HSE12s predicts that zinc-blende ZnSe (F-43m) (+1% uniaxial strain along [110], other dimensions held) has a theoretical band gap of 2.56 eV. In experiments on unstrained ZnSe (F-43m), the band gap is 2.8 eV (0 K). N12 predicts that TiAgAl2 (Fm-3m) has a theoretical band gap of 0.00 eV. HISS+SOC gives Hg3SeTe2 (I-4m2) (remark: doubtful: so small a gap may close between the k-points) a theoretical band gap of 0.08 eV. B3LYP gives ScGa3Al2N6 (P-4m2) a theoretical band gap of 4.11 eV. DFT-HSE06 gives Ra2SrWO6 (C2/m) a theoretical band gap of 4.28 eV. DFT-HSE06 predicts that Sr2CaNi3Si6 (C2/m) has a theoretical band gap of 0.00 eV. DFT-HSE06 gives Li7P (Fm-3m) a theoretical band gap of 0.00 eV. revPBE0 predicts that CdB2TiO6 (R-3) has a theoretical band gap of 5.26 eV.